ordered WS1.5Se0.5, 2D sheet, lattice fixed to that of Re2S3Se by RPBE (remark: doubtful) -> E_vac − E_VBM 5.56 eV
copper(I) iodide (CuI), 2D sheet by DFT-PBE -> E_vac − E_VBM 4.80 eV
PdPtS2Se2, 2D sheet, +2.25% uniaxial strain along the shortest lattice vector by DFT-PBE -> E_vac − E_VBM 5.37 eV
ordered W0.5Mo0.5S2, 2D sheet by DFT-PBEsol -> E_vac − E_VBM 5.88 eV
GeInSbTe4, 2D sheet, lattice fixed to that of GeBiSbTe4 by DFT-r2SCAN (remark: doubtful) -> E_vac − E_VBM 5.55 eV
ZrTi2SnS8, sheet, +2% biaxial strain in its plane by PW91 -> E_vac − E_VBM 6.34 eV
GST124 (GeSb2Te4), 2D sheet, biaxial in-plane strain ε = -0.75% by DFT-PBE (remark: doubtful) -> E_vac − E_VBM 4.53 eV
W3SSe5, sheet by DFT-r2SCAN (remark: doubtful) -> E_vac − E_VBM 5.30 eV
indium monotelluride (InTe), 2D sheet by PBE+D3(BJ) -> E_vac − E_VBM 5.45 eV
indium monosulfide (InS), 2D sheet, lattice fixed to that of InSe by DFT-PBEsol -> E_vac − E_VBM 6.13 eV
GaInSSe, 2D sheet by DFT-PBE (remark: doubtful) -> E_vac − E_VBM 6.03 eV
HfSSe, 2D sheet, +3.2% uniaxial strain along the shortest lattice vector by HSE06@PBE (remark: doubtful) -> E_vac − E_VBM 6.12 eV
Cl6MnTi, 2D sheet, biaxial in-plane strain ε = +2.4% by DFT-PBEsol -> E_vac − E_VBM 6.28 eV
BiSbSeTe2, 2D sheet by DFT-r2SCAN (remark: doubtful) -> E_vac − E_VBM 5.24 eV
PtAsF, sheet, +0.75% uniaxial strain in its plane, at right angles to a shortest lattice vector by DFT-PBE (remark: doubtful) -> E_vac − E_VBM 6.03 eV
Bi2MnSe4, 2D sheet by RPBE -> E_vac − E_VBM 5.24 eV
CdSSeSn, 2D sheet, biaxial in-plane strain ε = -0.8% by SCAN (remark: doubtful) -> E_vac − E_VBM 4.09 eV
SSe3SiSn, 2D sheet, lattice fixed to that of SnGeSSe3 by DFT-HSE06 (remark: doubtful: this k-mesh is coarse for a metal) -> E_vac − E_VBM 6.29 eV
cobalt chloride (CoCl2), 2D sheet by DFT-r2SCAN -> E_vac − E_VBM 6.94 eV
silicon phosphide (SiP), 2D sheet, lattice fixed to that of GeP by DFT-PBEsol -> E_vac − E_VBM 5.68 eV
SbVC2, sheet, +1.2% biaxial strain in its plane by DFT-HSE06 (remark: doubtful) -> E_vac − E_VBM 6.18 eV
ordered InTe0.5Se0.5, 2D sheet by DFT-HSE06 (remark: doubtful) -> E_vac − E_VBM 6.06 eV
TlI, sheet by DFT (LDA) -> E_vac − E_VBM 5.24 eV
InGaSe2, sheet by DFT-PBEsol (remark: doubtful) -> E_vac − E_VBM 5.88 eV
Bi2SSeTe, 2D sheet, biaxial in-plane strain ε = +1.5% by HSE03 (remark: doubtful) -> E_vac − E_VBM 6.31 eV
Al4S2SeTe, 2D sheet by DFT-PBEsol (remark: doubtful) -> E_vac − E_VBM 5.28 eV
CaCl4Mg, 2D sheet by DFT-HSE06 -> E_vac − E_VBM 9.15 eV
Mo2SSe3, sheet by vdW-DF-cx (remark: doubtful) -> E_vac − E_VBM 5.41 eV
PtSe2, sheet, +3% biaxial strain in its plane by PBE+SOC -> E_vac − E_VBM 5.61 eV
Sb2PCl2I, sheet by rev-vdW-DF2 -> E_vac − E_VBM 5.13 eV
BrNSn, 2D sheet by DFT-PBE -> E_vac − E_VBM 6.32 eV
MoSSe, sheet by DFT-PBE (remark: doubtful) -> E_vac − E_VBM 6.00 eV